DFT results

When the (1 1 0) facet of strontium dihydride (Fm-3m) (d_slab = 8.3 Å) is calculated with DFT (LDA), the electron affinity is 2.28 eV.
We ran DFT (LDA) on the (1 0 0) facet of In₂GaAl₃As₆ (C2/m) (d_slab = 20.4 Å) and found that its surface energy is 0.69 J/m².
We ran DFT-PBE on Cu substituting for Mg (site 2 of 2) in Mg2GeSiO6 (R3) (1 in 8) and found that its net spin moment of the cell is 1 μB and its largest spin moment on one atom is 0.645 μB.
When the (1 1 0) facet of YNbPd (I4mm) (d_slab = 6.8 Å) is calculated with DFT-PBE (remark: doubtful: it includes the strain energy of another functional's geometry), the surface energy is 1.19 J/m².
When FeNi2ZnAl2 (Pm) is calculated with DFT-PBE, the net moment is 0.06 μB per atom.
When a neutral Si-on-Ge antisite in SnGeSiN4 (P21/m) (28-atom cell, from the pure elements) is calculated with DFT-PBEsol (remark: doubtful: it includes the strain energy of another functional's geometry), the defect formation energy is -2.42 eV.
When the (11-20) facet of ordered CaSe₀.₅Te₀.₅ (R-3m) (d_slab = 8.7 Å) is calculated with DFT (LDA), the electron affinity is 2.56 eV.
When the (1 1 0) facet of TeSe (P4/mmm) (d_slab = 14.3 Å) is calculated with DFT-PBEsol, the surface energy is 0.24 J/m².